With r2SCAN, we obtain for F6 Na1 Rb2 Sb1 in Fm-3m a calculated volume deformation potential a_V of the bandgap of -0.66 eV, a dE_g/dP of 16.3 meV per GPa and a calculated direct-gap volume deformation potential a_V of -0.68 eV.
Calculations on Cl12 Sr1 Ta2 in I-42d with r2SCAN+rVV10 yield a calculated volume deformation potential a_V of the bandgap of 0.66 eV, a dE_g/dP of -50.9 meV per GPa and a calculated direct-gap volume deformation potential a_V of 0.35 eV.
With r2SCAN+rVV10, we obtain for As3 Cl2 Li1 O4 in P1 a calculated volume deformation potential a_V of the bandgap of 2.07 eV, a dE_g/dP of -63.8 meV per GPa and a calculated direct-gap volume deformation potential a_V of 2.07 eV.
With r2SCAN, we obtain for delafossite CuAlO2 in R-3m a calculated volume deformation potential a_V of the bandgap of -3.40 eV, a dE_g/dP of 18.8 meV per GPa and a calculated direct-gap volume deformation potential a_V of 1.28 eV.
With r2SCAN, we obtain for Au1 F4 Na1 in P4/mbm a calculated volume deformation potential a_V of the bandgap of 1.38 eV, a dE_g/dP of -37.8 meV per GPa and a calculated direct-gap volume deformation potential a_V of 1.29 eV.
With r2SCAN, we obtain for Bi2 In1 Na1 O6 in P3 a calculated volume deformation potential a_V of the bandgap of -3.87 eV, a dE_g/dP of 38.0 meV per GPa and a calculated direct-gap volume deformation potential a_V of -3.69 eV.
Calculations on Br3 Y1 in R-3 with r2SCAN+rVV10 yield a calculated volume deformation potential a_V of the bandgap of 3.69 eV, a dE_g/dP of -300.1 meV per GPa and a calculated direct-gap volume deformation potential a_V of 2.35 eV.
With r2SCAN+rVV10, we obtain for Li1 Mg1 P3 Zn3 in Cm a calculated volume deformation potential a_V of the bandgap of 2.04 eV, a dE_g/dP of -28.3 meV per GPa and a calculated direct-gap volume deformation potential a_V of 1.63 eV.